Simulation summary

Q: What does HSE06 give for cubic Ag3Sc2V3O12 (Ia-3d, no. 230)?
A: The calculated Eg is 3.72 eV.

Task: estimate the r²SCAN+rVV10 result for trigonal ZnGaAsTe (P-3m1, no. 164).
Answer: calculated Eg 0.00 eV

Q: What does r²SCAN+rVV10 give for Al3IrS6 (Cc)?
A: The calculated Eg is 1.71 eV.

Task: estimate the HSE06 result for tetragonal calcium metavanadate (CaV2O6) (I4/mmm, no. 139).
Answer: calculated Eg 2.04 eV

Q: What does DD-r²SCANH give for trigonal Li2CaO2 (P-3m1, no. 164)?
A: The calculated Eg is 8.17 eV.

Q: What does HSE06 with spin-orbit coupling give for trigonal Be4AlSi2C4N (P3m1, no. 156)?
A: The calculated Eg is 2.13 eV.

Task: estimate the r²SCAN+U+rVV10 result for B-vanadia.
Answer: calculated Eg 1.69 eV
Experimentally, V2O5 (Pmmn) has a band gap of 2.2 eV.

Task: estimate the r²SCANh result for orthorhombic BaCu4Se3 (Cmcm, no. 63).
Answer: calculated Eg 0.78 eV

Q: What does r2SCAN give for monoclinic NaLi2Tl3Cu2In2S10 (C2, no. 5)?
A: The calculated Eg is 0.46 eV.

Task: estimate the HSEsol result for triclinic Cs24Sn7Sb2Te23 (P1, no. 1).
Answer: calculated Eg 0.54 eV

Task: estimate the HSE06 result for Li4Ca4Si2S5 (R-3m).
Answer: calculated Eg 0.00 eV

Q: What does DD-RSH-CAM with spin-orbit coupling give for Cs4MgS3 (P-1)?
A: The calculated Eg is 4.49 eV.

Q: What does HSE06 give for cubic Lu3BiS6 (Ia-3, no. 206)?
A: The calculated Eg is 2.53 eV.

Task: estimate the HSE06 result for trigonal Cd3Si2Se6 (P-31c, no. 163).
Answer: calculated Eg 1.59 eV

Task: estimate the HSE06 result for triclinic NaY11Zr3TcO24 (P1, no. 1).
Answer: calculated Eg 2.20 eV

Task: estimate the HSE06 result for tetragonal CaB2C2 (I4/mcm, no. 140).
Answer: calculated Eg 0.98 eV

Q: What does HSEsol give for Mg2P2Se6 (R-3)?
A: The calculated Eg is 2.99 eV.

Q: What does PBEsol give for monoclinic TiTaCr2C3 (Cm, no. 8)?
A: The calculated Eg is 0.00 eV.

Q: What does r2SCAN give for tetragonal LiSr2TiN3 (P4/nmm, no. 129)?
A: The calculated Eg is 0.00 eV.

Task: estimate the DD-RSH-CAM result for rhombohedral LiNdS2 (R-3m, no. 166) (remark: 4f levels left out).
Answer: calculated Eg 3.01 eV

Q: What does HSE06 give for trigonal BaSi(PO4)N (P3_221, no. 154)?
A: The calculated Eg is 5.17 eV.

Task: estimate the r2SCAN result for tetragonal W4Mo (I4/mmm, no. 139).
Answer: calculated Eg 0.00 eV

Task: estimate the PBE0 result for triclinic BaCa(O2)2 (P-1, no. 2).
Answer: calculated Eg 5.41 eV

Task: estimate the r2SCAN result for tetragonal Ca4UON4 (I4/m, no. 87).
Answer: calculated Eg 1.66 eV

Q: What does HSE06 give for tetragonal SrMgSi4O10 (P4/ncc, no. 130)?
A: The calculated Eg is 6.29 eV.

Q: What does r2SCAN give for tetragonal Li4NBr (P4/mmm, no. 123)?
A: The calculated Eg is 1.55 eV.

Task: estimate the r2SCAN result for cubic Mn8Pd15Ge8F (F-43m, no. 216).
Answer: calculated Eg 0.00 eV

Q: What does r²SCANh give for triclinic Ba4AgMo5O20 (P-1, no. 2)?
A: The calculated Eg is 1.81 eV.

Task: estimate the r²SCAN+rVV10 result for tetragonal Hf6Ge7Se7 (I4/mmm, no. 139).
Answer: calculated Eg 0.00 eV

Q: What does HSE06 give for hexagonal YB3C3 (P6_322, no. 182)?
A: The calculated Eg is 0.00 eV.

Q: What does r²SCAN+rVV10 give for tetragonal Cd8Al11Sn8As27 (I-4m2, no. 119)?
A: The calculated Eg is 0.00 eV.

Q: What does vdW-DF3-opt2 give for orthorhombic Ga(OH)2F (P2_12_12_1, no. 19)?
A: The calculated Eg is 4.06 eV.